Computed values

We ran MS-B86bl on Au8Sn (I4/mmm) (remark: doubtful: it includes the strain energy of another functional's geometry) and found that its formation energy per atom is -0.02 eV/atom.